First-principles data

Calculations on GaInNi₄Mn₂ in P4/mmm with r2SCAN yield a bulk modulus of 152 GPa.
Calculations on SnLi₂TeO₆ in Pnn2 with r²SCAN+rVV10 yield a bulk modulus of 114 GPa.